Simulation summary

reaction Al(N(CH3)2)2(Me-amd)* → Al(N(CH3)2)(Me-amd)* + N(CH3)2* on Al-terminated NiAl(100), Me-amd: N,N'-dimethylacetamidinate by harmonic transition-state theory on RPBE//rev-vdW-DF2 (remark: the barrier may be far too high, as the path may not begin at the reactant's lowest pose; no saddle, as the path falls straight to the products) -> log10 of the rate constant of the forward reaction in s⁻¹ at 200 °C 5.5, log10 of the rate constant of the forward reaction in s⁻¹ at 300 °C 6.8, log10 of the rate constant of the forward reaction in s⁻¹ at 400 °C 7.7, log10(k_rev/s⁻¹) at 300 °C, per site at unit coverages 6.4, log10 of the reaction probability per gas-surface collision at 300 °C -3.2
reaction Co(tmeda)Cl2* → Co(CH3N(CH2)CH2CH2N(CH3)CH3)Cl2* + H* on Si-terminated CoSi2(111) precovered with 5.4 CH3 per nm², 1.49 nm² cell, tmeda: tetramethylethylenediamine by harmonic transition-state theory on rev-vdW-DF2 (remark: this method missed its lab check on clean surfaces' barriers; the surface itself rearranges; may be too fast, as any rise to the separated fragments isn't counted) -> log10 of the rate constant of the forward reaction in s⁻¹ at 200 °C -1.2, log10 of the rate constant of the forward reaction in s⁻¹ at 300 °C 1.2, log10 of the rate constant of the forward reaction in s⁻¹ at 400 °C 2.9